Calculated properties

## triclinic MnC6O6N2H6S2F6 in No. 2, (021) slab, top layer ON, then F
r2SCAN+U+rVV10 results
outer atoms move out from slab middle (O): -0.11 Å
outer atoms move out from slab middle (N): 0.00 Å

## monoclinic Cu2Ga2Se3S in No. 5, (110) slab, top layer Cu, then Se, from the bulk band edges
hybrid DFT (HSE06) results
ionization energy: 5.5 eV